First-principles data

When BaSr<sub>2</sub>Bi<sub>2</sub> [P-3m1, no. 164] is calculated with HSE06 (remark: without LO-TO splitting), the highest phonon wavenumber at q = 0 (without LO–TO splitting) is 121 cm^-1. When In<sub>2</sub>GaAlP<sub>4</sub> [Pm, no. 6] is calculated with PBEsol (remark: without LO-TO splitting), the highest phonon wavenumber at q = 0 (without LO–TO splitting) is 417 cm^-1. When AgCuSc<sub>2</sub>Se<sub>4</sub> [I-42m, no. 121] (uniaxial [001] strain of -0.75%) is calculated with r²SCAN (remark: without LO-TO splitting), the highest phonon wavenumber at q = 0 (without LO–TO splitting) is 274 cm^-1. We ran CHGNet 0.3.0 (machine-learned potential) on SnCSi [Imm2, no. 44] (+2.4% biaxial strain parallel to (001), zero out-of-plane strain) (remark: without LO-TO splitting) and found that its highest phonon wavenumber at q = 0 (without LO–TO splitting) is 523 cm^-1.